interstitial O near the interface of amorphous Al2O3 on amorphous InGa3Zn2O8, 5.8 Å into the amorphous InGa3Zn2O8 from interface 1, bonded to 1 O at charge +2, bonded to 1 Ga + 2 In + 1 Zn at charge -2 by TASK (remark: one site in one model; the glass itself may hold the carrier; the defect moves or rebonds away from this site; the same calculation in HSE06 missed its lab check) → +1/0 trap level above the valence band edge of amorphous InGa3Zn2O8 0.28 eV
gas-phase dissociative ionization of WOCl4(py) forming pyridine⁺ and neutral WOCl4 plus 2 e⁻, py: pyridine by PBE0-D3(BJ)//ωB97X-D3(BJ) (remark: not checked against measurements) → thermodynamic energy threshold E_thr at 0 K 9.95 eV
rhombohedral YOF in R-3m, no. 166, Cr_{Y} defect by r²SCAN with HSE06 band edges (remark: this method missed its lab check on levels) → no-phonon line energy for electron trapping by the defect in charge state +1 3.55 eV, lattice relaxation energy for electron capture by the +1 charge state 1.72 eV, avg. phonon energy (e⁻ capture at q = +1) 72 meV, lower limit on the Huang–Rhys factor for electron capture by a center of charge +1 24.1, classical electron capture barrier ΔE_b (initial charge +1) 0.48 eV, emission bandwidth at 300 K for electron capture by a center of charge +1 0.88 eV
WN in Pm-3m, no. 221, Cr_{W} defect by PBEsol on r²SCAN geometries → Cr magnetic moment 0.61 μB
β-Si3N4 (0001) with surface densities of 6.0 nm⁻² for NH2 and 6.0 nm⁻² for NH, O atom (in a molecule with no bond to the surface; bonded to C and Si; accepting an H bond from N; one of 3 alike) of intact adsorbed SiPh(OMe)3, adsorption density 0.67 nm⁻² by HSE06 ΔSCF on r²SCAN+rVV10 geometries (remark: its lab check passed, but had no case like this) → binding energy E_b of the oxygen 1s level with respect to the vacuum level of the surface without adsorbates (calibrated to one measured line) 537.01 eV
(001)Si/Si3N4 structure, N atom (bonded to 3 Si at 1.73 to 1.74 Å; 2.8 Å from the defect's centre; 3.7 Å into the amorphous Si3N4 from the other interface) at an N vacancy (charge 0; spin moment 1 μB; 4.3 Å into the amorphous Si3N4 from the interface) in a stack by HSE06 ΔSCF (remark: atoms' shifts narrowly missed their lab check; one small model of the interface; the mean of any spin-split line) → N 1s XPS peak shift toward higher binding energy from the average position inside the amorphous Si3N4 before the defect is introduced 0.11 eV
MoP in P-6m2, C trapped at a vacancy of Mo, C next to 3 P and 1 Mo by r2SCAN → C LVM energy (lowest of 3 modes, fixed host) 65 meV, energy quantum of the second-highest of the three localised carbon vibrations with the host held fixed 98 meV, highest of the three localised-mode energies of carbon (frozen host) 98 meV
F/a-SiO2 at 4.1 F atoms nm⁻², surface O atom (bonded to 2 Si, and to Hf of the adsorbate; 2.0 Å below the adsorbate-free surface's top heavy atom; one of 2 alike) beside intact adsorbed HfF4, adsorption density 0.69 nm⁻² by HSE06 ΔSCF on r²SCAN+rVV10 geometries (remark: its lab check passed, but had no case like this; one small patch, and a learned potential made the glass; the surface is metastable, as it has a lower form) → binding energy E_b of the oxygen 1s level with respect to the vacuum level of the surface without adsorbates (calibrated to one measured line) 539.21 eV, O 1s binding energy shift relative to the substrate peak 0.41 eV
gaseous TeOCl2, name: dichlorooxotellurium by binary-encounter-Bethe (BEB) theory on G0W0 levels//ωB97X-D3(BJ) (remark: not checked against measurements) → electron kinetic energy at the ionisation cross-section peak (E_peak) 72 eV
vacancy-compensated Be-doped Pca2₁ Hf0.5Zr0.5O2, Be on 3.12% of cation sites and vacancies on 1.56% of O sites, lattice-matched to the polar phase's (111) plane under -2% biaxial strain, own minimum-energy orientation, cation disorder from a single Zr16Hf15BeO63 SQS by r²SCAN+rVV10 → ECN(Be) 3.7, d_mean(Be), bond length 1.691 Å, ECN(Hf) 6.7, d_mean(Hf), bond length 2.114 Å, ECN(Zr) 6.7, d_mean(Zr), bond length 2.133 Å
Bi3SbTe6 in R-3m, no. 166, F_{Te} defect, ordered compound, not a random alloy, Wyckoff site 3a, 6 × Bi at d_avg = 3.26 Å by HSE06 → nearest-neighbor F-Bi distance (charge state +1) 2.49 Å, F displacement from the ideal lattice site, charge state +1 1.20 Å, nearest-neighbor F-Bi distance (charge state -1) 2.56 Å, F displacement from the ideal lattice site, charge state -1 1.31 Å
a free-standing (001) film of 6 cation layers cut from monoclinic (P21/c) Hf0.5Zr0.5O2, Hf and Zr in alternate planes, 2×1 cell, bare, doped with 1 Si for Hf per 53 Å² cell, dopants in the second cation layer at the face with the lower vacuum level before doping by r²SCAN+rVV10 (remark: this method missed its lab check) → seg. energy vs. mid-slab position (negative = favourable) 0.085 eV per Si
amorphous In-Ga-Zn-O (In:Ga:Zn = 1:1:2), O atom (of those within 4 Å) whose 1s level changes most at an O vacancy (charge 0) by r²SCAN with a full core hole (remark: such values missed their lab check; a learned potential made the glass; some sites may ionize in a larger cell; some sites aren't minima in HSE06; some sites include a lasting rearrangement of the glass) → O K-edge onset for O bonded to 1 In + 1 Ga + 1 Zn (σ = 0.25 Mb, 1 eV broadening, calibrated to expt. ZnO peak, avg. of 3 sites) 531.74 eV, O K-edge onset for O bonded to 1 In + 1 Ga + 2 Zn (σ = 0.25 Mb, 1 eV broadening, calibrated to expt. ZnO peak, avg. of 7 sites) 532.00 eV, mean E_onset at the O K edge (3 sites bonded to 1 In + 3 Zn, threshold 0.25 Mb, broadening 1 eV, calibrated to expt. ZnO peak) 531.90 eV, E_centroid (O K-edge XAS, 528–548 eV, 1 eV broadening, calibrated to expt. ZnO peak, avg. of 32 sites) 538.51 eV, O K-edge absorption centroid (528–548 eV, 1 eV broadening, calibrated to the measured ZnO peak, minimum over 32 sites) 537.92 eV, O K-edge absorption centroid (528–548 eV, 1 eV broadening, calibrated to the measured ZnO peak, maximum over 32 sites) 538.95 eV
clean Ir(111), ordered monolayer of the phosphonic acid C7H9O3P (R-PO(OH)2 → RPO3H* + ½ H2, R = benzyl), packing density 3.93 molecules/nm², 2 per supercell by rev-vdW-DF2 (remark: this kind of calculation missed its lab check; such changes were mostly too negative) → work function shift relative to the uncoated surface -2.27 eV
ZrO2 in the antipolar Pbca structure, dual-substituted on the cation sublattice with 6.25% Al and 6.25% Ta, lattice-matched to the polar phase's (001) plane under 0% biaxial strain, own minimum-energy orientation, cation disorder from a single Zr28Al2Ta2O64 SQS by PBEsol (remark: not checked against measurements) → smallest pseudocubic lattice constant 4.981 Å, intermediate edge length of the pseudocubic cell 5.012 Å, length of the longest pseudocubic cell edge 5.257 Å
V_N defect in the interface region of Al2SiO5 on GaN(0001), 1.5 Å into the GaN from interface 1 (Ga-face (0001) GaN against Al2SiO5), site bonded to 4 Ga by HSE06 (remark: one site in one model; one charge is only metastable; a charge may be bound only by the small cell; this method missed its lab check; includes rebonding) → trap energy E_T − E_v in GaN band-edge reference, vertical transition -3 → -2 3.34 eV, lattice relaxation energy following the vertical -3 → -2 transition 1.07 eV, mass-weighted displacement ΔQ between charge states -2 and -3 7.4 amu^½ Å
Si–H oxidation in SiH(SiH3)2–H (Si cluster model) by H2O2(aq), 1 further explicit water, etchant at 1 mol/L, an alternative to the lowest path found, one-step oxidation by ωB97M-V/C-PCM//B3LYP-D4 (remark: this method missed its lab check) → overall free-energy barrier ΔG‡ (25 °C, largest climb from the reactants or any earlier minimum) 165.6 kJ mol⁻¹
amorphous Ga-Zn mixed oxide with a molar Ga-to-Zn ratio of 1:5, O atom (bonded to 1 Ga and 2 Zn; 2.82 Å from the defect) at an O vacancy holding one H (charge +1; as H on metal; the missing O was bonded to 2 Ga and 1 Zn; nearest metals Ga at 1.9 Å, Ga at 2.0 Å, Zn at 2.6 Å, Zn at 3.0 Å and Zn at 3.4 Å) by LAK on r²SCAN geometries (remark: such values missed their lab check; a learned potential made the glass) → NQCC C_Q for ¹⁷O 5.00 MHz
2H-WS2 in P63/mmc, vacancy of S, net spin 0 μB at charge 0 and 1 μB at charge -1 by DD-r²SCAN (remark: such barriers missed their lab check, and real ones can be far lower) → ΔE_b for e⁻ capture (Marcus), initial charge state 0 0.30 eV, E_b (Marcus), hole capture, q = -1 2.32 eV
zinc-blende GaSb in F-43m, O on Sb's site, charge -1, O relaxed off the site by PBEsol (partly with r²SCAN force constants) + T-matrix (remark: not checked against measurements; the defect's scattering is probably a little low; a charged defect's resonance can depend on the cell's size; from a small supercell, whose images affect the defect strongly; the host's gap nearly or wholly closes in this functional; sensitive to a small gap between the defect's levels) → lowest resonance frequency of phonon scattering from scattering phase shifts, sharp and broad resonances alike 1.2 THz
diffusion of Zr along the Ir(111)–α-quartz SiO2(0001) coincidence boundary, SiO2 being O-terminated, 13:4 coincidence cell, rotation angle 13.9°, SiO2 strained by -0.4% and -0.4% by PBEsol (remark: the same calculation in r2SCAN missed its lab check; an idealized interface; metastable, as the host can rebuild around the defect; the defect probably lies lower away from the interface; may depend on the cell's width) → migration energy of the Zr interstitial or interstitialcy along [-101] 1.63 eV, migration energy of the Zr interstitial or interstitialcy along [1-21] 1.63 eV
theta-Al2O3, Mg_{Al}–Mg_{Al}, lowest-energy configuration for each charge state by DD-r²SCAN (remark: not checked against measurements) → relaxation volume of the defect with charge +1, electron chemical potential at the VBM 13.4 Å3, Ω_rel for q = +1 with E_F at the conduction-band minimum 20.6 Å3
amorphous In-Ga-Zn-O (In:Ga:Zn = 1:3:6), O atom (bonded to 1 In, 1 Ga and 2 Zn at 1.86 to 2.18 Å), undefected host, quenched structure no. 7 by HSE06 on r²SCAN geometries (remark: such values missed their lab check; a learned potential made the glass) → NQCC C_Q for ¹⁷O 2.79 MHz
tetragonal GeO2, Al_{Ge}–H_{i}, C1 geometry, q = 0 by HSE06 at r²SCAN's lattice → hydrogen–oxygen bond distance in the defect center 0.979 Å, H···O distance from the defect H atom to the nearest acceptor it points toward 1.978 Å, mean Al–O distance (defect Al to 4 O neighbours) 1.872 Å
HCHO* → CH2* + O* on Mo(110) already carrying 10.7 × 10¹⁴ F adatoms/cm², 1.12 nm² of surface per periodic cell by harmonic transition-state theory on rev-vdW-DF2 (remark: this method missed its lab check on clean surfaces' barriers; the layer rearranges into a higher form than its reference, and a lower one may exist; the layer has a lower arrangement that the search missed) → log10 k_f(200 °C) in s⁻¹ 8.6, log10 k_f(300 °C) in s⁻¹ 9.4, log10 k_f(400 °C) in s⁻¹ 10.0, log10 k_b (s⁻¹ per site, unit coverages) at 300 °C -4.0
HfZrO4 in Pc, no. 7, La_{Hf}–V_{O}, polar orthorhombic phase, Hf and Zr in alternate (001) planes, charge -2, spin 1/2, on the O site with 2 Hf and 1 Zr at a mean 2.11 Å, about C1 symmetry, nucleus: Zr with 6 O at 2.05 to 2.38 Å, 5.06 Å from the atom with the most spin by DD-PBE0 on HSE06 geometries (remark: hardly checked against measurements for such a metal; the orbital term is left out, and may be large; the isotropic part lacks core polarization) → axial hyperfine parameter b of ⁹¹Zr (defined by A∥ = a + 2b) 1.23 MHz
NH3-mediated oxidation of the Ge-H linkage of cluster GeH2(SiH3)-H (SiGe model) by H2O2 in H2O, one-step oxidation by 1 molar preassociated etchant with 3 added explicit waters by ωB97M-V/SMD//B3LYP-D4 (remark: this method missed its lab check; probably too high, as this functional overestimates saddles with a long O-O bond) → ΔG‡ relative to separated reactants for Ge-O bond formation, H-O bond formation, Ge-H bond breaking, O-O bond breaking and H transfer, 25 °C 159.9 kJ mol⁻¹
slab model of the tetragonal ZrO2 (001) surface (P42/nmc, free-standing, 4 cation layers), indexing cell 3.6 Å × 3.6 Å × 5.2 Å, H2O uptake of 2 per 26 Å² per side by HSE06 on r²SCAN+rVV10 geometries (remark: this method missed its lab check; it may have no barrier to the lower form; sensitive to the arrangement of H; only metastable; the k-mesh can miss a band edge) → bulk-referenced ionization potential (average of the two surfaces) 6.05 eV
4H-SiC, Co_{i} defect, 4H, Q = +1, 2 unpaired e⁻, carrier–phonon scattering omitted, 1e20 cm⁻³ defects, trace/3 by HSE06 (partly with r²SCAN force constants) + T-matrix and Boltzmann transport (remark: the same calculation in r2SCAN missed its lab check on dopants that give free carriers; the defect's scattering is probably a little low; leaves out scattering by the defect's spin or reorientation) → lattice thermal conductivity κ_L at 200 K 342 W/m-K, lattice thermal conductivity κ_L at 400 K 152 W/m-K, lattice thermal conductivity κ_L at 600 K 103 W/m-K
the aqueous half-reaction [TiCl3(H2O)3]⁺ + e⁻ ⇌ [TiCl3(H2O)3] by LC-ωPBE-D3(BJ)/SMD//B3LYP-D4 with no outer waters and a literature proton hydration energy (remark: the same calculation in ωB97M-V/SMD missed its lab check; the method's mean absolute error on like measurements is 0.44 V) → standard reduction potential E° versus the standard hydrogen electrode 1.20 V
P21/c monoclinic ZrO2 with 3.12% La and 3.12% Sc cation-site substitution and 1.56% compensating O-site vacancies, σ = 0, single SQS configuration, Zr30LaScO63 by PBEsol (remark: not checked against measurements) → ε_∞ (mean) 5.26
rhombohedral BaTiO3 in R3m, Na on Ti's site by HSE06 → nearest-neighbor Na-O distance (charge state 0) 2.07 Å, Na displacement from the ideal lattice site, charge state 0 0.13 Å, nearest-neighbor Na-O distance (charge state -1) 2.21 Å, Na displacement from the ideal lattice site, charge state -1 0.21 Å, nearest-neighbor Na-O distance (charge state -3) 2.22 Å, Na displacement from the ideal lattice site, charge state -3 0.18 Å